Computed values

| compound | space group | case | functional | remark | result |
|---|---|---|---|---|---|
| ordered Cs$_{0.2}$K$_{0.8}$Cl | No. 71 | - | GGA-PBEsol | - | mean electron effective mass 0.43 electron masses |
| Pt$_5$Mn | No. 65 | - | MS-B86bl | - | net magnetic moment 0.80 μB per atom |
| ZnIr$_2$V | No. 123 | at p = 2 GPa | r²SCAN | - | volume 13.6 Å³ per atom |
| MgCd2WO6 | R3 | - | HSE06 | - | computed smallest direct gap 4.132 eV; hole mass (harmonic mean over directions) 2.322 m_e |
| Ag$_2$Sr$_2$PAs | No. 187 | - | TM | - | volume 23.4 Å³ per atom |
| Nb$_2$Ta$_2$AsN$_3$ | No. 25 | - | MACE-MPA-0 (machine-learned potential) | doubtful: it relaxed to a cell whose proportions differ from the given one's by over 8%; without LO-TO splitting | highest zone-center phonon frequency 444 cm⁻¹ |
| Zr3Ir6Fe2Co | C2/m | - | PBEsol+SOC | - | density of states within about 0.4 eV of the Fermi level 0.987 states/eV per atom; largest spin moment on one atom 1.969 μB; largest orbital moment on one atom, in size 0.120 μB |
| Mo$_3$TaTi$_2$ | No. 99 | - | HSE06 | - | formation energy -0.08 eV per atom |